DFT results

Formula	Case	Theory	Remark	Log10 of the zero-point-corrected reverse rate per second (at 125 °C)	Log10 of the zero-point-corrected reverse rate per second (at 400 °C)
O-vacancy defect near the Al-doped HfO2/SiO2/Si(001) interfaces	0.8 Å into the amorphous SiO2 from interface 2, the first interface of SiO2 with HfO2, total charge 0, reaction: Si-Si + a free H atom → Si• + H-Si, or a bridge of H	LC-ωPBE + transition-state theory with a kT/h prefactor	one path at one site in one model; may include a change elsewhere in the stack; not checked against measurements	3.5	7.6
near-interface V_O, SiO2 on Si-strained Si0.5Ge0.5(001)	0.9 Å into the Si0.5Ge0.5 from interface 1, total charge 0, reaction: Si-Si + H2O → Si-OH + H-Si	HSE06 + transition-state theory with a kT/h prefactor	one path at one site in one model; the bonds that change differ from those named; not checked against measurements	-6.0	2.0
near-interface Si dangling bond with three O back-bonds at SiO2/Si(001)	3.1 Å into the amorphous SiO2 from interface 1, total charge 0, reaction: Si• + NH3 → Si-NH2 + H	HISS + transition-state theory with a kT/h prefactor	one path at one site in one model; the bonds that change differ from those named; the products have a lower arrangement; not checked against measurements	6.6	9.4
Ge-centred dangling bond with Si₂Ge back-bonds near the SiO2/Si0.25Ge0.75(001) interface with Si0.25Ge0.75 at its own relaxed lattice constant	1.4 Å into the Si0.25Ge0.75 from interface 1, total charge 0, reaction: Ge• + NH3 → Ge-NH2 + H	r²SCAN+rVV10 + transition-state theory with a kT/h prefactor	one path at one site in one model; the released atom ends up bonded, not free; an end point may not be fully relaxed; the products have a lower arrangement; not checked against measurements	5.2	8.6